| Formula | Case | Theory | Ga-O bond length of the newly formed bond in the product [Å] |
|---|---|---|---|
| β-Ga2O3(010), hydroxylated, terminal OH 5.8 nm⁻², bridging OH 5.8 nm⁻² | reaction O-H* + Ga(iPr)3 → O-Ga(iPr)2* + C3H8 (first ligand exchange), 1.37 nm² cell | r²SCAN+rVV10 | 1.89 |